Simulation summary

Formula & Symmetry & System & Theory & Result \\
\hline
tetragonal Zr2HfSi4Se & No. 119 & - & DFT-r2SCAN & volume per atom 17.5 Å^3/atom \\
tetragonal Ti2SrBa2O7 & No. 139 & - & r2SCAN+rVV10 & volume per atom 13.7 Å^3/atom \\
rhombohedral Sn3Pb7Au3Pt7Zr4Sc3Th3 & No. 160 & - & r2SCAN+rVV10 & theoretical minimum direct energy gap 0.71 eV \\
CsCl-type AuMg & - & (221) surface plane & DFT-r2SCAN & surface energy 1.03 J/m² \\
hexagonal PtRe2W6C7 & No. 187 & - & DFT-r2SCAN & bulk modulus B 389 GPa \\
CoSnGe & F-43m & - & DFT-r2SCAN & volume per atom 17.0 Å^3/atom \\
monoclinic BiNaS2 & No. 15 & V_Bi^0, Bi-rich & r2SCAN+rVV10 & defect formation energy 3.31 eV \\
tetragonal RhSrGe3 & No. 107 & - & DFT-r2SCAN & volume per atom 20.1 Å^3/atom \\
HfBr3 & P63/mcm & - & r2SCAN+rVV10 & D_calc 5.82 g cm⁻³; formation energy with respect to competing phases 8 meV/atom; density of states at the Fermi energy 0.24 per eV per atom \\
tetragonal Sn4Cu4Ti3 & No. 121 & - & r2SCANh & total magnetic moment per atom 0.00 μ_B/atom \\
Cs20Li2Cu8GeNb8MoTe40 & C2 & - & DFT-r2SCAN & volume per atom 40.8 Å^3/atom \\
monoclinic Sn3S4 & No. 4 & - & r2SCAN+rVV10 & volume per atom 27.7 Å^3/atom \\